Simulation summary

## step MoOF4* + B* → MoOF3* + BF* on Mo(110) with a preadsorbed B coverage of 23.2 nm⁻², slab cell with a surface area of 1.12 nm²
harmonic transition-state theory on rev-vdW-DF2 results
remark: this method missed its lab check on clean surfaces' barriers; the barrier may be too high, as the path starts above the reactants' lowest state; the barrier may be too low, as DFT didn't follow the whole path; DFT didn't follow the whole path; may be too fast, as any rise to the separated fragments isn't counted
common logarithm of the rate constant of the forward reaction in s⁻¹ per site, at 200 °C and unit coverages: 4.3
common logarithm of the rate constant of the forward reaction in s⁻¹ per site, at 300 °C and unit coverages: 5.8
common logarithm of the rate constant of the forward reaction in s⁻¹ per site, at 400 °C and unit coverages: 6.9

## the reaction C2H5* + O* → C2H4* + OH* on Rh(100)
harmonic transition-state theory on r²SCAN+rVV10//rev-vdW-DF2 results
remark: the same calculation in rev-vdW-DF2 missed its lab check on barriers; a lower path, on which other bonds change too, may exist
common logarithm of the rate constant of the forward reaction in s⁻¹ per site, at 200 °C and unit coverages: 5.2
common logarithm of the rate constant of the forward reaction in s⁻¹ per site, at 300 °C and unit coverages: 6.4
common logarithm of the rate constant of the forward reaction in s⁻¹ per site, at 400 °C and unit coverages: 7.3
lg(k_rev/s⁻¹) at 300 °C, site-normalised, unit coverages: 3.2

## the reaction IrH(PF3)4* → IrH(PF3)3* + PF3* on Ir(111) precovered with 5.0 O per nm², 1.61 nm² cell
harmonic transition-state theory on RPBE//rev-vdW-DF2 results
remark: the saddle is mainly another motion than the bond's breaking; may be too fast, as any rise to the separated fragments isn't counted; the reactant is unbound in this method, so this means little
log10 kf(200 °C) in s⁻¹: -9.9
log10 kf(300 °C) in s⁻¹: -6.3
log10 kf(400 °C) in s⁻¹: -3.7

## (CH3)2NNH2* → CH3N(CH2)NH2* + H* step on the (0001) facet of Ru precovered with 1.3 hfac per nm², 1.59 nm² cell, hfac: hexafluoroacetylacetonate
harmonic transition-state theory on rev-vdW-DF2 results
remark: this method missed its lab check on clean surfaces' barriers; may be too fast, as any rise to the separated fragments isn't counted
log10 kf(200 °C) in s⁻¹: 8.4
log10 kf(300 °C) in s⁻¹: 9.2
log10 kf(400 °C) in s⁻¹: 9.8